Simulation summary

crystal & space group & case & method & remark & result \\
\hline
4H-SiC & P63mc & Ga on Si's site next to vanadium (V, which isn't a vacancy) on Si's site, 4H polytype, charge -1, spin 1/2, on the hexagonal site of Si and the quasi-cubic site of Si, about Cs symmetry, nucleus: Si with 4 C at 1.86 to 1.89 Å, 3.1 Å from the atom with the most spin, mean of 4 alike & r2SCAN on HSE06 geometries & - & Voronoi atomic spin population ρ 0.009 electrons \\
monoclinic hafnium dioxide & P2_1/c & C_O-S_O associate, charge -1, spin 1/2, on the O site with 4 Hf at a mean 2.20 Å and the O site with 3 Hf at a mean 2.08 Å, about C1 symmetry, nucleus: S with 4 Hf at 2.37 to 3.02 Å, 1 C at 2.39 Å and 1 O at 2.70 Å, part of the defect, 2.39 Å from the atom with the most spin & hybrid DFT (HSE06) & this charge is never the stable one & Voronoi atomic spin population ρ 0.209 electrons; s-projected spin magnetization within the atom's PAW sphere 0.013 electrons; p-projected spin magnetization within the atom's PAW sphere 0.117 electrons; d contribution to the site's PAW-sphere spin magnetisation 0.013 electrons \\